[MACE-MPA-0 (machine-learned potential)] SnGe3 (R3m, rhombohedral), uniaxially strained by -1.5% along [11-20]: atomic volume = 26.0 Å³/atom
[PBEsol] TiPtSi (Pnma, orthorhombic): atomic volume = 14.5 Å³/atom